Simulation summary

compound & space group & case & experiment & method & remark & mean electron effective mass [m_e] \\
\hline
ordered Zn0.5Mg0.5Se & Pmc21 & - & - & PBEsol & - & 0.14 \\
O8Sr2Zr3 & C2/m & - & - & LDA & - & 1.28 \\
Pb3MgS4 & P4/mmm & - & - & HSE06 & - & 0.17 \\
CdPb2SnTe4 & R-3m & - & - & r²SCAN & - & 0.13 \\
CsH4NiRb & I-4m2 & keeping the CsRbPdH4 lattice & - & mBJ & - & 0.94 \\
tin monocarbide & P63mc & uniaxial [11-20] strain of +0.8% & - & TPSS & - & 0.06 \\
Al2InP2Sb & Cm & - & - & r²SCAN & doubtful & 0.35 \\
Hf2S2Se4Sn & P3m1 & at 1 GPa & - & r²SCAN+D3(BJ) & - & 0.45 \\
Au2Br3Cs & Cmcm & - & - & PBEsol & - & 0.37 \\
Ge & P43212 & +1% biaxial strain in the (001) plane, other dimensions held & unstrained Ge (Fd-3m): electron mass = 1.64 m_e (heavy electrons (larger of two masses)) & PBEsol & doubtful: the gap is so narrow that the bands may be inverted & 0.06 \\
AuInGeSe2S2 & C2 & +0.8% uniaxial strain along [100] & - & r²SCAN & - & 0.16 \\
AlGaSe3 & Cmc21 & uniaxial [001] strain of +1% & - & r²SCAN+D3(BJ) & - & 0.20 \\
ClCs2I3Sr & Immm & - & - & mBJ & - & 0.92 \\
GeO8SiTi2 & I-4m2 & keeping the Zr2SiGeO8 lattice & - & SCAN+rVV10 & - & 4.36 \\
CaAl2Te4 & P-42m & - & - & PBEsol & - & 0.21 \\
elemental phosphorus & R-3m & at 6 GPa & P (black phosphorus, Cmce) at ambient pressure: electron mass = 0.38 m_e (single crystal, cyclotron mass, field perpendicular to ab plane, 10.4 meV, cyclotron resonance) & rVV10 & - & 0.25 \\
C2Cl2FNS & P212121 & - & - & r²SCAN+D3(BJ) & - & 2.59 \\
AgSbS16F6 & C2/c & at 0.5 GPa & - & r²SCAN+D3(BJ)-ATM & doubtful & 1.99 \\
C4H8N10O8 & P-1 & at 1.5 GPa & - & LDA & - & 3.48 \\
TiNBr & R-3m & - & - & TASK & doubtful: the differences between the cells may be largely numerical noise or rounding & 1.26 \\
As4BeGeSiZn & C2 & ordered, space group C2 & - & PBEsol & doubtful & 0.36 \\
HfPtS3Te & P3m1 & uniaxial [0001] strain of +3% & - & MN15-L & - & 0.68 \\
BaSr2Te4Zn & P2/m & - & - & r²SCAN & - & 0.16 \\
bismuth(III) bromide & P21/c & uniaxial strain ∥ [010]: +1%, transverse dimensions constant & - & vdW-DF2 & - & 0.67 \\
NaCaHfNbO6 & F-43m & on the lattice of NaSrHfNbO6 & - & PBEsol & - & 0.48 \\
Cs2PbS4Zn2 & C2/m & +0.8% biaxial strain parallel to (001) & - & SCAN & - & 0.50 \\
Cd3Hg3SSe5 & P3m1 & - & - & HSE06 & - & 0.06 \\
CIn2S & I-42d & uniaxial [110] strain of +4.5% & - & LDA & - & 0.07 \\
cubic spinel trigermanium tetranitride & - & -2.4% (110) biaxial strain, out-of-plane dimension fixed & - & r²SCAN & - & 0.35 \\
ordered Si0.2Ge0.8 & R-3m & at 4.5 GPa & - & PBEsol & doubtful: the gap is so narrow that the bands may be inverted & 0.28 \\
Se7TaY3 & Cmcm & - & - & PBEsol & doubtful & 0.46 \\
Ag4AlGa3S8 & C2 & - & - & HSE06 & - & 0.20 \\